{"compound": "Hf2(CN2)N2", "space_group": "P-3m1", "method": "r²SCAN", "static relative permittivity": 17.3}
{"compound": "Zn2Cu9Si2", "space_group": "I-43m, no. 217", "method": "r²SCAN", "hyperbolic window width ΔE [eV]": 0.00, "chroma C*": 5, "lightness L*": 82, "CIELAB red–green component": 5, "b* (yellowness/blueness)": 1, "minimum plasma energy over polarizations [eV]": 4.34}